| compound | case | theory | remark | result |
|---|---|---|---|---|
| alpha-quartz silica | fluorine dopant on an oxygen site complexed with the oxygen vacancy (F<sub>O</sub>–V<sub>O</sub>), M<sub>tot</sub> = 1 μ_B at q = +2, M<sub>tot</sub> = 0 μ_B at q = +1, metastable state at q = +2 | hybrid DFT (HSE06) | one charge is never the lowest (negative U); the pair isn't bound at some charges; such energies were too low in their lab check | vertical emission energy for radiative capture of an electron by the defect in charge state +2 5.05 eV; vertical photoionization energy for hole emission from charge state +2 2.77 eV |
| amorphous In-Ga-Zn oxide (In:Ga:Zn = 3:2:1) | O atom (bonded to 2 In and 1 Ga; 3.62 Å from the defect) at interstitial H (charge -1; as a hydroxyl; nearest metals Ga at 2.4 Å, In at 2.7 Å, Ga at 2.8 Å, Ga at 3.0 Å and Ga at 3.0 Å) | LAK on r²SCAN geometries | such values missed their lab check; a learned potential made the glass; metals trap two of the electrons, and in HSE06 such forms are almost never as stable as charge +1 | ¹⁷O quadrupole coupling constant (C_Q) 4.94 MHz |